Calculated properties

tetragonal PbTiO3, -1.5% [100] uniaxial strain by r2SCAN meta-GGA → theoretical band gap 2.31 eV
Ga2AlPAs2 (I-4m2) by r2SCAN meta-GGA → theoretical band gap 1.77 eV
TaMoS4 (P-6m2), -0.75% biaxial strain in the (0001) plane by PBEsol+SOC → theoretical band gap 0.00 eV
Al2AsSb (P3m1) by GW (G0W0@PBE) → theoretical band gap 1.28 eV
MgPbS2 (Pmmn) by DFT-LDA → theoretical band gap 1.09 eV
CO2 (P6222), at 6 GPa by HSE06 hybrid DFT → theoretical band gap 8.76 eV
TiFe (Pm-3m) by DFT (PBE) → theoretical band gap 0.00 eV [experimental value: band gap 0 eV (CsCl type, a metal, no gap)]
SnSiO4 (P2), -3% [010] uniaxial strain by PBE0@PBE → theoretical band gap 4.69 eV
GaVO4 (Cmmm) by r2SCAN meta-GGA → theoretical band gap 0.70 eV
SnSi4C5 (R3m) by mBJ → theoretical band gap 1.56 eV
NaLiSb2Se4 (Pmm2), +1% uniaxial strain along [001] by HSE06 hybrid DFT → theoretical band gap 0.48 eV
CaTi2Ga2 (P4/nmm) by SCAN → theoretical band gap 0.00 eV